Ni₂DyGe₂ (space group I4/mmm, tetragonal)
functional: r²SCAN
enthalpy of formation: -0.72 eV per atom

GdFeO3-type PaNaO₃
functional: r2SCAN+rVV10
enthalpy of formation: -3.33 eV per atom

Mg₃Ca₂BaSi₃ (space group P4/nmm, tetragonal)
functional: GGA-PBE
enthalpy of formation: -0.41 eV per atom

Ce₂LiN₃ (space group Immm, orthorhombic)
functional: r2SCAN+rVV10
enthalpy of formation: -1.41 eV per atom

YO (space group Fm3̄m, cubic)
functional: r2SCAN+rVV10
enthalpy of formation: -3.07 eV per atom

TiAlCsO₄ (space group F4̄3m, cubic)
functional: r²SCAN
enthalpy of formation: -3.07 eV per atom

Sc₂CaS₄ (space group Fd3̄m, cubic)
functional: r²SCAN
enthalpy of formation: -2.20 eV per atom

B20 RuGe (space group P2₁3, cubic)
functional: r2SCAN+rVV10
enthalpy of formation: -0.28 eV per atom